crystal & case & theory & remark & isotropic hyperfine parameter for ⁶⁹Ga [MHz] & gallium-69 principal hyperfine value of least magnitude [MHz] & ⁶⁹Ga hyperfine principal value (intermediate in magnitude) [MHz] & ⁶⁹Ga hyperfine principal value (largest in magnitude) [MHz] \\
\hline
amorphous Ga-Zn oxide (Ga:Zn = 2:1) & Ga atom (neighbours O at 1.80, 1.82, 1.88 and 2.00 Å; nearest metal Ga at 2.68 Å; 2.4 Å from the defect) at an O vacancy (charge +1; the missing O was bonded to 3 Ga; nearest metals Ga at 1.7 Å, Ga at 2.4 Å, Zn at 3.3 Å, Zn at 3.4 Å and Ga at 3.5 Å) & HSE06 on r2SCAN geometries & not checked against measurements; a learned potential made the glass; this method's Ga and In couplings were 30 to 70% too small in two measured radicals; the isotropic part lacks core polarization; this form is never the stable one in HSE06 & 54.4 & 41.8 & 44.6 & 76.8 \\
non-crystalline Ga-Zn oxide of metal composition Ga:Zn = 1:1 & Ga atom (neighbours O at 1.83, 1.93, 1.98, 2.13 and 2.16 Å; nearest metal Ga at 2.99 Å; 3.9 Å from the defect) at an O vacancy (charge +1; the missing O was bonded to 2 Ga and 2 Zn; nearest metals Ga at 1.8 Å, Ga at 1.8 Å, Zn at 2.3 Å, Zn at 2.4 Å and Zn at 3.5 Å) & DFT-r2SCAN & not checked against measurements; a learned potential made the glass; this method's Ga and In couplings were 30 to 70% too small in two measured radicals; the isotropic part lacks core polarization; this form is never the stable one in HSE06 & 124 & 122 & 122 & 129 \\
amorphous Ga2O3 & Ga atom (neighbours O at 1.82, 1.85, 1.88 and 1.88 Å; nearest metal Ga at 2.87 Å; 4.81 Å from the defect) at interstitial H (charge 0; as a hydroxyl; nearest metals Ga at 2.1 Å, Ga at 2.4 Å, Ga at 2.6 Å, Ga at 2.9 Å and Ga at 3.4 Å) & DFT-r2SCAN & not checked against measurements; a learned potential made the glass; this method's Ga and In couplings were 30 to 70% too small in two measured radicals; the isotropic part lacks core polarization; this form is never the stable one in HSE06 & 46.5 & 43.3 & 43.5 & 52.7 \\
non-crystalline In-Ga oxide of metal composition In:Ga = 1:5 & Ga atom (neighbours O at 1.85, 1.86, 1.90 and 1.92 Å; H at 2.06 Å; nearest metal Ga at 3.00 Å; 2.06 Å from the defect) at an O vacancy holding two H (charge +1; as two H on metals; the missing O was bonded to 1 In and 3 Ga; nearest metals Ga at 2.1 Å, Ga at 2.3 Å, In at 2.3 Å, Ga at 2.9 Å and In at 3.6 Å) & HSE06 on r2SCAN geometries & a learned potential made the glass; the structure isn't a minimum in HSE06; this method's Ga and In couplings were 30 to 70% too small in two measured radicals; the isotropic part lacks core polarization; this form is never the stable one in HSE06 & -121 & -101 & -129 & -133 \\